Simulation summary

With DFT-r2SCAN, we obtain for ZrNbRh<sub>6</sub> in P6<sub>3</sub>/mmc, hexagonal a signed spin polarisation of the current (majority +, minority −) of 0.0 %, a minimum plasma energy ħω_p over all directions of 4.65 eV, a largest plasma energy ħω_p along any direction of 4.81 eV, a ρ<sub>0λ</sub> of 10.1 10⁻¹⁶ Ω m², a ρ<sub>0λ</sub> along the optimal transport axis of 9.5 10⁻¹⁶ Ω m² and a resistivity–mean free path product along the least favorable axis of 10.5 10⁻¹⁶ Ω m².
With PBEsol, from the optical spectrum, we obtain for NaMo<sub>2</sub>S<sub>4</sub> in C2/m, monoclinic (wavelength: 633, thickness: 10) an intraband plasma frequency of 1.82 eV.
With DFT-r2SCAN, we obtain for NaCa4(BO3)3 in P1 (remark: without LO-TO splitting) a highest optical phonon frequency at Γ of 1308 cm^-1.
Calculations on aluminium monosulfide (AlS) in P6<sub>3</sub>/mmc, hexagonal with r²SCAN+rVV10 yield a m<sub>e</sub>* of 0.55 m_0.